Q: What does r²SCAN give for zinc silicate-V?
A: The bulk modulus is 189 GPa.

Q: What does r²SCAN give for RbAl6Si2F27 (C2)?
A: The bulk modulus is 41 GPa.

Q: What does r²SCAN give for KB<sub>4</sub>CN<sub>3</sub> (Cmcm, orthorhombic)?
A: The bulk modulus is 94 GPa.

Task: estimate the r2SCAN+rVV10 result for YBe2 (P6/mmm).
Answer: bulk modulus 78 GPa

Task: estimate the r²SCAN result for Ba<sub>2</sub>Rh<sub>2</sub>In (C2/c, monoclinic).
Answer: bulk modulus 54 GPa

Task: estimate the PBEsol result for NdNiGe (I4<sub>1</sub>md, tetragonal).
Answer: bulk modulus 105 GPa

Task: estimate the r²SCAN result for BiSbO4 (P2/c).
Answer: bulk modulus 131 GPa

Task: estimate the r2SCAN+U result for Y<sub>2</sub>MgNiO<sub>6</sub> (P2<sub>1</sub>/m, monoclinic).
Answer: bulk modulus 178 GPa

Task: estimate the PBEsol result for Ba<sub>2</sub>WRe<sub>2</sub>O<sub>12</sub> (C2/c, monoclinic).
Answer: bulk modulus 29 GPa

Task: estimate the r²SCAN result for HfTaMo2C4 (Pnnm).
Answer: bulk modulus 321 GPa

Task: estimate the r²SCAN result for W<sub>3</sub>Ni<sub>4</sub>Pt<sub>2</sub> (P2<sub>1</sub>/m, monoclinic).
Answer: bulk modulus 287 GPa

Q: What does r2SCAN+rVV10 give for Ca<sub>3</sub>Al<sub>2</sub>As<sub>4</sub> (C2/c, monoclinic)?
A: The bulk modulus is 56 GPa.

Task: estimate the r²SCAN result for Ti2TaC2N (P63/mmc).
Answer: bulk modulus 297 GPa

Task: estimate the r²SCAN result for BiSc<sub>3</sub>S<sub>6</sub> (R3, rhombohedral).
Answer: bulk modulus 80 GPa

Q: What does r²SCAN give for Cd2InGaGe2N6 (Pna21)?
A: The bulk modulus is 164 GPa.

Task: estimate the r²SCAN result for Gd<sub>3</sub>LuTi<sub>4</sub>O<sub>14</sub> (R-3m, rhombohedral).
Answer: bulk modulus 204 GPa